Calculations on tetragonal HfO₂ (ε_[001] = +4.5%, uniaxial) with HSE06 yield a calculated direct band gap of 6.500 eV, a strain energy of 17.46 meV atom⁻¹ and a uniaxial stress (+ tensile, − compressive) of 10.90 GPa. Experiment gives unstrained HfO2 (phase not stated) a smallest direct gap of 5.9 eV.
Calculations on ordered In₀.₂₅Ga₀.₅Al₀.₂₅As [No. 25] (+2.4% (100) biaxial strain) with M08-HX yield a calculated direct band gap of 3.314 eV.
With HSEsol, we obtain for xenotime-type LuAsO₄ (at a pressure of 6 GPa) a calculated direct band gap of 6.109 eV.
With PBEsol, we obtain for ordered Mg₀.₇₅Zn₀.₂₅O [No. 65] (at a pressure of 2 GPa) a calculated direct band gap of 3.428 eV.
Calculations on Li₃PS₄ [No. 215] with revTPSS yield a calculated direct band gap of 3.418 eV.
Calculations on Na₃SeF [No. 221] with r²SCAN+D3(BJ) yield a calculated direct band gap of 3.243 eV.
Calculations on Al5PAs4 [I-4] with HSE06 yield a calculated direct band gap of 2.572 eV.
With HSE06, we obtain for ordered Sn₀.₅Ge₀.₅O [No. 129] (ε_[100] = +2%, uniaxial) a calculated direct band gap of 2.665 eV.
With HSEsol+SOC, we obtain for ordered In₀.₂Al₀.₈Sb₀.₂As₀.₈ [No. 160] (ε_biax = +1% in the (112̄0) plane, all other strains zero) a calculated direct band gap of 1.049 eV, a strain energy of 2.594 meV atom⁻¹ and an average in-plane normal stress (+ tensile, − compressive) of 1.644 GPa.
Calculations on ordered Mg₀.₅Hg₀.₅Te [No. 156] with HSE06 yield a calculated direct band gap of 0.995 eV.
With HSE06, we obtain for In₂Ga₅Sb₄As₃ [No. 8] a calculated direct band gap of 0.440 eV and a reciprocal of the direction-averaged inverse hole effective mass of 0.072 m_e.
With HSE06, we obtain for KLiPdCl₆ [No. 149] (ε_biax = -2.4% in the (112̄0) plane, all other strains zero) a calculated direct band gap of 2.734 eV.
Calculations on BaTa₂O₆ [No. 162] (+1.5% (112̄0) biaxial strain) with r2SCAN yield a calculated direct band gap of 4.973 eV. As measured, unstrained BaTa2O6 (tetragonal, P4/mbm) has a band gap of 3.8 eV.
With DD-RSH-CAM, we obtain for AlGa3S4F4 [P3m1] a calculated direct band gap of 5.805 eV.
Calculations on Al5AsSb4 [R3m] with HSE06 yield a calculated direct band gap of 1.062 eV.
With BLYP, we obtain for Al2In3Ga3N8 [P3m1] a calculated direct band gap of 0.420 eV.